Calculated properties

- HgSiN2 (Pna21): r²SCAN total magnetic moment per atom 0.00 Bohr magnetons per atom
- Y7Pt2Se2 (Imm2): r²SCAN+rVV10 total magnetic moment per atom 0.00 Bohr magnetons per atom
- Mg2Ga (P-62c): r²SCAN total magnetic moment per atom 0.00 Bohr magnetons per atom
- A-site-ordered spinel CuInCr4S8: r²SCAN total magnetic moment per atom 0.00 Bohr magnetons per atom
- Sr2ScGaO5 (Ima2): HSE total magnetic moment per atom 0.00 Bohr magnetons per atom
- NiNbO4 (I4_1md): r²SCAN total magnetic moment per atom 0.17 Bohr magnetons per atom
- ZrFe3Ge2 (P6_3/mmc): r²SCAN total magnetic moment per atom 0.00 Bohr magnetons per atom
- potassium cyanamide (C2/m): optB86b-vdW total magnetic moment per atom 0.00 Bohr magnetons per atom
- Ca5Cu2 (C2/c): r²SCAN total magnetic moment per atom 0.00 Bohr magnetons per atom
- ZrRhCu (P4/nmm): r²SCAN total magnetic moment per atom 0.00 Bohr magnetons per atom
- SrYGa3O7 (Cmm2): r²SCAN+rVV10 total magnetic moment per atom 0.00 Bohr magnetons per atom
- InAl(BO3)2 (R-3): HSEsol total magnetic moment per atom 0.00 Bohr magnetons per atom